## gas-phase reaction AlEt3(OMe2) → AlEt3 + Me2O
PBE0-D3(BJ) results
Al-O distance to the leaving ligand in the reactant: 2.013 Å
total Wiberg-Mayer bond order to the leaving ligand: 0.34
relaxed force constant of the bond that breaks: 84 N/m
Bader charge on the leaving ligand in the reactant: 0.00 e
electronic dissociation energy to unrelaxed fragments: 112 kJ/mol

## gas-phase reaction AlCl2(OtBu) → AlCl2 + OtBu
PBE0-D3(BJ) results
Al-O distance to the leaving ligand in the reactant: 1.661 Å
total Wiberg-Mayer bond order to the leaving ligand: 0.83
relaxed force constant of the bond that breaks: 438 N/m
Bader charge on the leaving ligand in the reactant: -0.82 e
electronic dissociation energy to unrelaxed fragments: 468 kJ/mol

## gas-phase reaction AlMe3(OH2) → AlMe3 + H2O
PBE0-D3(BJ) results
Al-O distance to the leaving ligand in the reactant: 2.061 Å
total Wiberg-Mayer bond order to the leaving ligand: 0.31
relaxed force constant of the bond that breaks: 69 N/m
Bader charge on the leaving ligand in the reactant: 0.00 e
electronic dissociation energy to unrelaxed fragments: 84 kJ/mol